First-principles data

[r2SCAN meta-GGA] Sn in I41/amd, white-tin-type structure, in shear on (110) along [001], other stresses relaxed (remark: past the first instability in r2SCAN): effective elastic constant of the slowest sound wave at shear strain γ = 10.5% = -7.0 GPa
[r2SCAN meta-GGA] HfB2 in P6/mmm, AlB2-type structure, in tension along [2-1-10], other stresses relaxed (remark: past the first instability in r2SCAN): minimum acoustic wave modulus ρv_min² (12.5% strain in tension) = -141.3 GPa, minimum acoustic wave modulus ρv_min² (20% strain in tension) = -11550.4 GPa
[r2SCAN meta-GGA] WC in P-6m2, WC-type structure, in shear on (11-22) along [11-2-3], other stresses relaxed: effective elastic constant of the slowest sound wave at shear strain γ = 24.5% = 72.1 GPa
[r2SCAN meta-GGA] Al3Nb in I4/mmm, D022 structure, in compression along [100], other stresses relaxed (remark: past the first instability in r2SCAN): smallest eigenvalue ρv² of the acoustic tensor under 12% compressive strain = 21.6 GPa
[r2SCAN meta-GGA] CeO2 in Fm-3m, fluorite-type structure, in shear on (001) along [100], other stresses relaxed (remark: past the first instability in r2SCAN): effective elastic constant of the slowest sound wave at shear strain γ = 28% = 10.9 GPa, effective elastic constant of the slowest sound wave at shear strain γ = 31.5% = 1.2 GPa, effective elastic constant of the slowest sound wave at shear strain γ = 35% = -8.6 GPa, effective elastic constant of the slowest sound wave at shear strain γ = 38.5% = -18.9 GPa
[r2SCAN meta-GGA] BAs in F-43m, in biaxial tension in (111), equal strains in the plane, free along its normal: minimum acoustic tensor eigenvalue ρv² under 16% biaxial strain = 35.1 GPa
[r2SCAN meta-GGA] HfSi2 in Cmcm, C49 structure, axes c < a < b, in shear on (100) along [001], other stresses relaxed: effective elastic constant of the slowest sound wave at shear strain γ = 7% = 67.2 GPa, effective elastic constant of the slowest sound wave at shear strain γ = 10.5% = 57.6 GPa
[r2SCAN meta-GGA] HfC in Fm-3m, in shear on (001) along [110], other stresses relaxed: effective elastic constant of the slowest sound wave at shear strain γ = 24.5% = 11.6 GPa
[r2SCAN meta-GGA] TiSi2 in Fddd, C54 structure, axes b < a < c, in uniaxial strain normal to (010), lateral lattice held (remark: past the first instability in r2SCAN): minimum acoustic wave modulus ρv_min² (18% strain in tension) = 15.5 GPa
[r2SCAN meta-GGA] Al3Ta in I4/mmm, D022 structure, in shear on (110) along [1-10], other stresses relaxed: effective elastic constant of the slowest sound wave at shear strain γ = 10.5% = 64.7 GPa, effective elastic constant of the slowest sound wave at shear strain γ = 14% = 44.8 GPa
[r2SCAN meta-GGA] TiAl3 in I4/mmm, D022 structure, in shear on (001) along [110], other stresses relaxed: effective elastic constant of the slowest sound wave at shear strain γ = 14% = 33.7 GPa, effective elastic constant of the slowest sound wave at shear strain γ = 17.5% = 25.5 GPa